{"compound": "copper germanate (CuGeO3)", "space_group": "P21/c", "system": "(100) slab, half a plane of O termination above half a plane of Ge, half a plane of O and O, from the bulk band edges", "method": "DFT-HSE06", "IP [eV]": 7.96}
{"compound": "Cd2 Hg1 S2 Se1 (100) surface", "space_group": "Cmc21", "system": "HgSe termination above CdS, from the bulk band edges", "method": "DFT-HSE06", "IP [eV]": 6.27}